First-principles data

Compound	Space group	System	Method	Remark	Result
tetragonal SrBa3Br4I4	I4mm, No. 107	-	PBEsol	-	m_e* 0.48 m₀
orthorhombic Al3InN4	Amm2, No. 38	uniaxially strained by -1.6% along [100]	r2SCAN	-	volume 11.5 Å3/atom
monoclinic WScSr2S3O3	Cm, No. 8	-	vdW-DF-cx	doubtful: it includes the strain energy of another functional's geometry	enthalpy of formation -2.28 eV/atom
triclinic Au2BaSiTe3Se	P1, No. 1	uniaxially strained by -1.6% along [100]	DD-r2SCANH	-	calculated E_g 1.62 eV
trigonal AlGa4BP6	P3m1, No. 156	-	GFN1-xTB (tight binding)	-	elastic constant C44 36.79 GPa; ν_VRH 0.287; Vickers hardness predicted by an empirical model 5.845 GPa; longitudinal sound speed in the polycrystalline material 6.192 km s⁻¹; polycrystalline transverse sound velocity 3.385 km s⁻¹; Debye temperature from elastic constants 410.1 K
tetragonal HfLaGe	P4/nmm, No. 129	-	PBEsol	doubtful: two programs disagree under PBEsol	ρ_0λ along c 18.65 10⁻¹⁶ Ω m²
AlNbO4	Pnc2	+1.6% uniaxial strain along [100]	r2SCAN+rVV10	-	calculated direct band gap 3.790 eV
trigonal Ti3S2Se4	P3m1, No. 156	(0001)-plane biaxial strain: -0.5%	r2SCAN	-	calculated E_g 0.00 eV